First-principles data

Q: What does r2SCAN give for Y3Mg4Au4 (space group Immm)?
A: The absorption of a small sphere in water (400 to 700 nm) is 26 μm²/μm³ and the absorption of a small sphere in water (700 to 1350 nm) is 4.8 μm²/μm³.

Task: estimate the r2SCAN result for RhPd2Sn4 (space group R-3m).
Answer: absorption of a small sphere in water (400 to 700 nm) 14 μm²/μm³ and absorption of a small sphere in water (700 to 1350 nm) 5.8 μm²/μm³

Task: estimate the r2SCAN result for Ca2Rh5Ge4 (space group Fmmm).
Answer: absorption of a small sphere in water (400 to 700 nm) 21 μm²/μm³ and absorption of a small sphere in water (700 to 1350 nm) 4.9 μm²/μm³

Task: estimate the r2SCAN result for LaYPt2Si2 (space group P-3m1).
Answer: absorption of a small sphere in water (400 to 700 nm) 28 μm²/μm³ and absorption of a small sphere in water (700 to 1350 nm) 5.8 μm²/μm³

Task: estimate the r2SCAN result for fcc Ag.
Answer: absorption of a small sphere in water (400 to 700 nm) 69 μm²/μm³ and absorption of a small sphere in water (700 to 1350 nm) 0.37 μm²/μm³

Q: What does r2SCAN give for Pd3Au2Ga8 (space group Cmmm)?
A: The absorption of a small sphere in water (400 to 700 nm) is 13 μm²/μm³ and the absorption of a small sphere in water (700 to 1350 nm) is 3.7 μm²/μm³.

Task: estimate the r2SCAN result for SrCuAu4Zn2 (space group R-3m).
Answer: absorption of a small sphere in water (400 to 700 nm) 24 μm²/μm³ and absorption of a small sphere in water (700 to 1350 nm) 2.6 μm²/μm³

Q: What does r2SCAN give for Fe6IrGe (space group R-3m)?
A: The absorption of a small sphere in water (400 to 700 nm) is 16 μm²/μm³ and the absorption of a small sphere in water (700 to 1350 nm) is 4.5 μm²/μm³.

Task: estimate the r2SCAN result for Zr6FeZn2 (space group P-62m).
Answer: absorption of a small sphere in water (400 to 700 nm) 14 μm²/μm³ and absorption of a small sphere in water (700 to 1350 nm) 5.3 μm²/μm³

Task: estimate the r2SCAN result for Nb4Au (space group Fmmm).
Answer: absorption of a small sphere in water (400 to 700 nm) 13 μm²/μm³ and absorption of a small sphere in water (700 to 1350 nm) 3.3 μm²/μm³

Q: What does r2SCAN give for CuAu2Zn (space group I4/mmm)?
A: The absorption of a small sphere in water (400 to 700 nm) is 30 μm²/μm³ and the absorption of a small sphere in water (700 to 1350 nm) is 0.52 μm²/μm³.

Q: What does r2SCAN give for Ta3Pd2Pt2 (space group Cmmm)?
A: The absorption of a small sphere in water (400 to 700 nm) is 14 μm²/μm³ and the absorption of a small sphere in water (700 to 1350 nm) is 4.1 μm²/μm³.

Task: estimate the r2SCAN result for Ca3Ni7Zn2 (space group R-3m).
Answer: absorption of a small sphere in water (400 to 700 nm) 23 μm²/μm³ and absorption of a small sphere in water (700 to 1350 nm) 4.8 μm²/μm³

Q: What does r2SCAN give for Pd4Al3Si (space group R3)?
A: The absorption of a small sphere in water (400 to 700 nm) is 13 μm²/μm³ and the absorption of a small sphere in water (700 to 1350 nm) is 5.1 μm²/μm³.

Task: estimate the r2SCAN result for SrPd3Sn2 (space group P6/mmm).
Answer: absorption of a small sphere in water (400 to 700 nm) 23 μm²/μm³ and absorption of a small sphere in water (700 to 1350 nm) 8.7 μm²/μm³

Q: What does r2SCAN give for MgRuPtGa (space group Pmmm)?
A: The absorption of a small sphere in water (400 to 700 nm) is 15 μm²/μm³ and the absorption of a small sphere in water (700 to 1350 nm) is 6.7 μm²/μm³.